With r2SCAN+rVV10, we obtain for Ti on Zr(0001) in pseudomorphic registry an in-plane biaxial strain relative to the film's own bulk hcp (0001) (positive = tensile) of 10.4 %.

With r2SCAN+rVV10, we obtain for pseudomorphic Ti on Mo(100) a biaxial misfit strain relative to bcc (100) at equal atomic volume (tensile positive) of -3.3 %.

With r2SCAN+rVV10, we obtain for pseudomorphic Mo on V(110) a biaxial coherency strain relative to the film's own unstrained body-centered cubic (110) plane (positive in tension) of -5.3 %.

Calculations on pseudomorphic V on Ni(100) with r2SCAN+rVV10 yield a biaxial coherency strain relative to the film's own unstrained body-centered cubic (100) plane (positive in tension) of -17.6 % and an in-plane misfit strain with respect to fcc (100) of the same atomic volume (positive in tension) of -7.5 %.